Simulation summary

According to r2SCAN, CuIrO2 (R-3m, #166) has a volume of 12.2 Å³ per atom. At the r2SCAN level, Ba3HfSe5 (P63/mcm, #193) shows a volume of 29.3 Å³ per atom.